| formula | case | functional | remark | b(⁹¹Zr) (axial hf coupling, A∥ = a + 2b) [MHz] |
|---|---|---|---|---|
| monoclinic ZrO2 | chlorine–vacancy complex (ClO–VO), charge +2, spin 1/2, on the O site with 3 Zr at a mean 2.09 Å and the O site with 3 Zr at a mean 2.09 Å, about C1 symmetry, nucleus: Zr with 6 O at 2.03 to 2.28 Å, 3.48 Å from the atom with the most spin | r²SCAN on HSE06 geometries | hardly checked against measurements for such a metal; the orbital term is left out, and may be large; the isotropic part lacks core polarization; in a test radical the isotropic part was over 25% off the all-electron value | -10.5 |